surface of dried amorphous SiO2, with exposed Si atoms under strain and 1.4 free OH per square nanometre, surface Si atom (bonded to 3 O, and to F of the adsorbate; 1.2 Å below the adsorbate-free surface's top heavy atom) beside reacted HfF4 (split into F2Hf (on O) and 2 × F (on Si)), adsorption density 0.69 nm⁻² | HSE06 ΔSCF on r²SCAN+rVV10 geometries (remark: its lab check passed, but had no case like this; one small patch, and a learned potential made the glass; the surface is metastable, as it has a lower form; other products may be lower) | silicon 2p3/2 ionisation energy referred to the adsorbate-free surface's vacuum level after calibration against a single measured line 108.78 eV | binding energy offset of the silicon 2p3/2 photoemission peak from the substrate's own peak -0.07 eV
clean NiSi(010) (Pnma setting, b the shortest axis), surface Si atom (bonded to H, 4 Ni and Si; 0.1 Å above the adsorbate-free surface's top heavy atom) beside reacted SiH4 (split into SiH3 (on Ni and Si) and H (on Si)), adsorption density 0.89 nm⁻² | PBEsol ΔSCF on r²SCAN+rVV10 geometries (remark: its lab check passed, but had no case like this; the thin slab distorts; the surface is metastable, as it has a lower form; other products may be lower) | silicon 2p3/2 electron binding energy below the Fermi level after calibration against a single experimental peak 99.36 eV | binding energy offset of the silicon 2p3/2 photoemission peak from the substrate's own peak -0.40 eV
clean Si(100)-p(2×2) with buckled dimers, surface Si atom (bonded to 3 Si, and to O of the adsorbate; 0.5 Å below the adsorbate-free surface's top heavy atom) beside intact adsorbed EtOH, adsorption density 0.85 nm⁻² | r²SCAN ΔSCF on r²SCAN+rVV10 geometries | silicon 2p3/2 ionisation energy referred to the adsorbate-free surface's vacuum level after calibration against a single measured line 105.21 eV | binding energy offset of the silicon 2p3/2 photoemission peak from the substrate's own peak 0.97 eV | Si 2p3/2 BE shift from the substrate line (initial-state part only) 0.82 eV | screening component of the substrate-referenced silicon 2p3/2 binding-energy shift 0.15 eV
clean CoSi2(111) with the surface stacking sequence Si/Co/Si, surface Si atom (bonded to 3 Co and 3 Si, and to Cl of the adsorbate; 0.1 Å below the adsorbate-free surface's top heavy atom) beside adsorbed atomic Cl, adsorption density 0.91 nm⁻² | RPBE ΔSCF on r²SCAN+rVV10 geometries (remark: its lab check passed, but had no case like this) | silicon 2p3/2 electron binding energy below the Fermi level after calibration against a single experimental peak 99.57 eV | binding energy offset of the silicon 2p3/2 photoemission peak from the substrate's own peak 0.08 eV
clean (100) surface of TiN, Si atom (in H9NSi3; bonded to 2 H and N, and to N of the surface) of reacted trisilylamine (rearranged), adsorption density 0.86 nm⁻² | RPBE ΔSCF on r²SCAN+rVV10 geometries (remark: its lab check passed, but had no case like this; other products may be lower) | silicon 2p3/2 electron binding energy below the Fermi level after calibration against a single experimental peak 101.76 eV
bare (0001)-oriented β-Si3N4 surface, surface Si atom (bonded to 3 N, and to N of the adsorbate; 0.2 Å below the adsorbate-free surface's top heavy atom; one of 3 alike) beside intact adsorbed Hf(NMe2)4, adsorption density 0.67 nm⁻² | r²SCAN ΔSCF on r²SCAN+rVV10 geometries (remark: its lab check passed, but had no case like this; the surface is metastable, as it has a lower form; partly dissociated, with a bond stretched by over 18%) | silicon 2p3/2 ionisation energy referred to the adsorbate-free surface's vacuum level after calibration against a single measured line 107.07 eV | binding energy offset of the silicon 2p3/2 photoemission peak from the substrate's own peak 0.26 eV | Si 2p3/2 BE shift from the substrate line (initial-state part only) 0.31 eV | screening component of the substrate-referenced silicon 2p3/2 binding-energy shift -0.05 eV
clean Al(111) surface, Si atom (in C2H6Si; bonded to 2 C, and to 2 Al of the surface) of the adsorbed product of the step SiMe3* → SiMe2* + Me* (earlier: SiMe3(NMe2) dissociates at its bond to NMe2), adsorption density 0.91 nm⁻² | RPBE ΔSCF on r²SCAN+rVV10 geometries (remark: its lab check passed, but had no case like this; the product may have lower forms) | silicon 2p3/2 electron binding energy below the Fermi level after calibration against a single experimental peak 99.18 eV
clean Rh(111) surface, Si atom (in Cl3Si; bonded to 3 Cl, and to Rh of the surface) of reacted SiCl4 (split into Cl3Si (on Rh) and Cl (on Rh)), adsorption density 1.01 nm⁻² | r²SCAN ΔSCF on r²SCAN+rVV10 geometries (remark: its lab check passed, but had no case like this; other products may be lower) | silicon 2p3/2 electron binding energy below the Fermi level after calibration against a single experimental peak 101.45 eV
bare MgO(100), Si atom (bonded to 3 Cl and Si, and to O of the surface) of intact adsorbed Si2Cl6, coverage 0.71 per nm² | r²SCAN ΔSCF on r²SCAN+rVV10 geometries (remark: its lab check passed, but had no case like this; a bond of the surface opens) | silicon 2p3/2 ionisation energy referred to the adsorbate-free surface's vacuum level after calibration against a single measured line 107.15 eV
clean α-Al2O3(0001) surface, Si atom (bonded to 3 O of the surface) of reacted SiF2 (split into Si (on O) and 2 × F (on Al)), adsorption density 0.73 nm⁻² | PBEsol ΔSCF on r²SCAN+rVV10 geometries (remark: its lab check passed, but had no case like this; other products may be lower) | silicon 2p3/2 ionisation energy referred to the adsorbate-free surface's vacuum level after calibration against a single measured line 106.49 eV
clean Ru(0001) surface, Si atom (in C4H11OSi; bonded to O and 2 C, and to 2 Ru of the surface) of reacted SiMe3(OEt) (split into C4H11OSi (on Ru) and CH3 (on Ru)), adsorption density 0.99 nm⁻² | PBEsol ΔSCF on r²SCAN+rVV10 geometries (remark: its lab check passed, but had no case like this; other products may be lower) | silicon 2p3/2 electron binding energy below the Fermi level after calibration against a single experimental peak 99.90 eV
bare (001) surface of C54-TiSi2, Si atom (bonded to 2 N and 2 C) of intact adsorbed SiMe2(NMe2)2, adsorption density 0.64 nm⁻² | RPBE ΔSCF on r²SCAN+rVV10 geometries (remark: its lab check passed, but had no case like this; the thin slab distorts; the surface is metastable, as it has a lower form; the hole is probably overscreened in this small cell) | silicon 2p3/2 electron binding energy below the Fermi level after calibration against a single experimental peak 102.10 eV | binding energy offset of the silicon 2p3/2 photoemission peak from the substrate's own peak 3.02 eV
bare Si0.5Ge0.5(100) slab with surface dimers buckled in a p(2 × 2) pattern, surface Si atom (bonded to Si and 2 Ge, and to C of the adsorbate; 0.5 Å below the adsorbate-free surface's top heavy atom) beside reacted AlMe3 (split into C2H6Al (on Ge and Si) and CH3 (on Si)), adsorption density 0.82 nm⁻² | HSE06 ΔSCF on r²SCAN+rVV10 geometries (remark: its lab check passed, but had no case like this; one random arrangement of the alloy; other products may be lower) | silicon 2p3/2 ionisation energy referred to the adsorbate-free surface's vacuum level after calibration against a single measured line 104.77 eV | binding energy offset of the silicon 2p3/2 photoemission peak from the substrate's own peak 0.55 eV